1. near-interface Ga dangling bond (N3 backbonds) + NH2, Si3N4 on polar Al0.25Ga0.75N, in the Al0.25Ga0.75N layer, 0.6 Å from its metal-polar (0001) boundary with Si3N4 (interface 1): TASK (remark: one site in one model; a metastable level in HSE06; the glass itself may hold the carrier; a lower structure may be missing; the passivant also bonds to other atoms; the carrier is trapped on other atoms nearby; its depth differs with its charge; the same calculation in HSE06 missed its lab check) (+2/0) charge transition level above the VBM of Al0.25Ga0.75N 0.14 eV, (+1/0) charge transition level above the VBM of Al0.25Ga0.75N 0.30 eV